Q: What does r²SCAN give for the interstitial-type Frank partial dislocation in BAs (F-43m, no. 216) (1/3⟨111⟩ partial dislocation, line along ⟨110⟩, fault in the (111) plane, core configuration of lowest energy found, periodic dipoles with 17 Å between cores) (remark: not checked against measurements; the cell has little or no gap, so it may not be converged)?
A: The smallest B-As bond distance at the As core of the dislocation is 1.97 Å, the maximum B–As bond length at the As core is 2.37 Å, the shortest As–As bond in the As dislocation core is 2.39 Å and the max. As-As bond length, As core is 2.56 Å.